Computed values

Ir₄NbY₂Ge₃ in P4̄m2, No. 115 by r²SCAN => real dielectric function ε_1(633 nm) 8.1, imaginary part of the relative permittivity at 633 nm 15
Ca₂GeSi₂ in C2/m, No. 12 by r²SCAN => real dielectric function ε_1(633 nm) 4.0, imaginary part of the relative permittivity at 633 nm 13